Calculated properties

Te$_{2}$SO$_{7}$ (space group Pmn2$_{1}$)
functional: r²SCAN+D4
calculated band gap: 4.08 eV

CsZnInF6 (space group Imma)
functional: HSE06
calculated least direct gap: 5.43 eV

Li$_{3}$MgH$_{5}$ (space group P4/mbm)
functional: r2SCAN
density: 0.93 g/cm³
energy above competing phases: 105 meV/atom
cohesive energy: 2.31 eV/atom

Ge incorporated into Al$_{36}$Ga$_{12}$N$_{48}$
functional: HSE (32% exact exchange)
energy over the unstrained binaries: 8 meV per cation

Cs3TaSe4 (space group Pnma)
functional: r²SCAN+rVV10
formation energy: -1.41 eV per atom

DyCoSi$_{3}$ (space group P$\bar{6}$m2)
functional: r2SCAN
bulk modulus: 141 GPa

CdAl$_{2}$Te$_{4}$ (space group I$\bar{4}$2m)
functional: r2SCAN
magnetic moment: 0.00 μB per atom

Y$_{2}$CF$_{2}$ (space group P$\bar{3}$m1)
functional: r2SCAN
density: 5.15 g/cm³
energy above competing phases: -105 meV/atom
cohesive energy: 6.23 eV/atom